Computed values

Crystal & System & Method & Remark & Electron barrier height [eV] & φ$_{B}$,p [eV] \\
\hline
C54-TiSi$_{2}$(111)/Si(001) interface with Bi substituted for Si & 1.12·10¹⁴ at./cm² & r²SCAN & an idealized interface; this method failed its lab check & 0.33 & 0.45 \\